Crystal	System	Method	Remark	Log10 of the net rate per site in s⁻¹, ignoring competing reactions (150 °C)	Log10 of the net rate per site in s⁻¹, ignoring competing reactions (250 °C)	Log10 of the net rate per site in s⁻¹, ignoring competing reactions (350 °C)
a-HfO2 (6.7 OH/nm²)	reaction O-H* + Hf(NMe2)4 → O-Hf(NMe2)3* + HNMe2 (Hf(NMe2)4 = tetrakis(dimethylamido)hafnium) at a full inhibitor layer of isopropanol (bound by iPrOH + OH* → C3H7O* + H2O; 5.0 per nm²), less one molecule per cell,, supercell area 1.19 nm², p_gas = 10 Pa	transition-state theory on optB88-vdW//r2SCAN+rVV10	not checked against measurements; one patch of a glass that a learned potential made; with estimated vibrations	-24.3	-20.7	-18.2